First-principles data

Calculations on a (10-10) slab of hexagonal PtSn (7.1 Å thick film) with optB88-vdW (remark: doubtful: it includes the strain energy of another functional's geometry) yield a surface formation energy of 1.20 J m-2.
With PBE, we obtain for the (110) surface of SrAg2 [Imma] (4.1 Å film) a surface formation energy of 0.68 J m-2.
With PBEsol, we obtain for a (010) slab of M-yttrium tantalate [C2/c] (11.1 Å thick film) (remark: doubtful: it includes the strain energy of another functional's geometry) a surface formation energy of 1.57 J m-2.
With SevenNet-l3i5+D3(BJ) (machine-learned potential), we obtain for a (110) slab of chalcopyrite magnesium silicon arsenide (6.3 Å thick film) a surface formation energy of 0.86 J m-2.
With PW91, we obtain for the (001) surface of Nb3N5 [Cmcm] (15.5 Å film) (remark: doubtful: it includes the strain energy of another functional's geometry) a surface formation energy of 1.44 J m-2.
Calculations on a (010) slab of indium monoselenide [Pnnm] (11.1 Å thick film) with r2SCAN (remark: doubtful: it includes the strain energy of another functional's geometry) yield a surface formation energy of 0.67 J m-2.
With PBEsol, we obtain for a (010) slab of zirconium diphosphide [Pnma] (7.0 Å thick film) a surface formation energy of 1.66 J m-2.
As measured, ZrO2 (tetragonal, P42/nmc) has a mean surface energy of 0.9 J/m² (powder, nanostructure, surface enthalpy, nanocrystalline, area from XRD crystallite size, oxide melt solution calorimetry). With MACE-MPA-0+D3(BJ) (machine-learned potential), we obtain for a (100) slab of tetragonal zirconia (3.6 Å thick film) a surface formation energy of 1.16 J m-2.
Calculations on a (11-20) slab of ordered Cd₀.₅Hg₀.₅S [R3m] (6.3 Å thick film) with PBE yield a surface formation energy of 0.29 J m-2.
Calculations on a (11-20) slab of lithium indium telluride [P3m1] (9.2 Å thick film) with PBE+D3(BJ) (remark: doubtful: it includes the strain energy of another functional's geometry) yield a surface formation energy of 0.36 J m-2.
Calculations on a (11-20) slab of YScInN₃ [P3m1] (5.0 Å thick film) with MACE-MPA-0+D3(BJ) (machine-learned potential) yield a surface formation energy of 2.40 J m-2.
With r2SCAN+D4, we obtain for a (11-20) slab of ordered InP₀.₅As₀.₅ [R3m] (8.5 Å thick film) (remark: doubtful: it includes the strain energy of another functional's geometry) a surface formation energy of 0.71 J m-2.